| Compound | Symmetry | Functional | Bulk modulus [GPa] |
|---|---|---|---|
| Nb2Cr3C2 | C2/m | r2SCAN meta-GGA | 288 |
| intermetallic Fe3CoNi6 | P2_1/m | DFT (PBEsol) | 221 |